Simulation summary

a-InGaZnO<sub>4</sub>, O atom (neighbours Zn at 1.89 Å (which has 3 O), In at 2.04 Å (6 O), In at 2.13 Å (5 O); 3.41 Å from the defect) at an O vacancy holding one H (charge 0; as H on metal; the missing O was bonded to 1 In, 1 Ga and 1 Zn; nearest metals In at 1.9 Å, Zn at 2.0 Å, Ga at 2.3 Å, In at 2.8 Å and In at 3.5 Å) by LAK on r²SCAN geometries (remark: not checked against measurements; a learned potential made the glass; it may ionize in a larger cell; this form is never the stable one in HSE06) -> isotropic hyperfine interaction constant of the ¹⁷O nucleus -62.2 MHz, ¹⁷O hyperfine tensor eigenvalue closest to zero -54.2 MHz, intermediate-magnitude principal value of the ¹⁷O hyperfine tensor -54.5 MHz, ¹⁷O hyperfine coupling A<sub>zz</sub> (largest-magnitude principal value) -78.0 MHz